DFT results

crystal & space group & case & method & remark & result \\
\hline
zinc-blende ZnSe & F-43m & In on Zn's site next to Li on Zn's site, charge 0, atom: Li with 4 Se at 2.45 to 2.49 Å, part of the defect & HSE06 ΔSCF on r²SCAN geometries & such values missed their lab check, which had only other elements & ΔEB(Li 1s) relative to Li_Zn (q = -1) 0.37 eV \\
wurtzite GaN & P63mc & B on Ga's site next to interstitial Li, charge +1, atom: Li with 5 N at 1.87 to 2.29 Å, 1 B at 2.11 Å and 5 Ga at 2.25 to 2.54 Å, part of the defect & r²SCAN ΔSCF & such values missed their lab check, which had only other elements & ΔEB(Li 1s) relative to Li_Ga (q = -2) 3.76 eV; initial-state Li 1s binding-energy shift with respect to the Li_Ga defect with charge -2 4.19 eV; final-state screening term in ΔEB(Li 1s) relative to Li_Ga(q = -2) -0.43 eV \\